intermetallic Mo8Co (I4/mmm) by r²SCAN -> mean atomic volume 15.3 Å³ per atom
Hf2TiIrO8 (hafnium titanium iridium oxide) (C2/m) by MGGAC -> total magnetic moment per atom 0.08 μB/atom
La5InSe4 (lanthanum indium selenide) (I4/m), +1% strain applied along the [110] axis by GGA-PBEsol -> mean atomic volume 28.7 Å³ per atom
Sc2GeO5 (C2/c), +2% strain along [010], no Poisson relaxation by r2SCAN+rVV10 (remark: doubtful) -> hole effective mass m_h* harmonically averaged over directions 2.795 m0